bare W(110), reaction [C2H5S]* + HfCl4 → Cl* + [C2H5S]HfCl3* at a full inhibitor layer of ethanethiol (bound by EtSH → C2H5S* + ½ H2; 6.1 per nm²), less one molecule per cell,, 1.48 nm² cell | r²SCAN+rVV10 (remark: not checked against measurements) | reaction energy before product desorption, relative to the separated reactants -1.53 eV
the reaction CO* → C* + O* on Ru(10-15) precovered with 14.8 O per nm², 1.35 nm² cell | optB88-vdW//rev-vdW-DF2 (remark: not checked against measurements; the surface itself rearranges; the layer rearranges into a higher form than its reference, and a lower one may exist; the search may have missed a lower arrangement of the layer) | ΔE_rxn (species adsorbed separately) 2.39 eV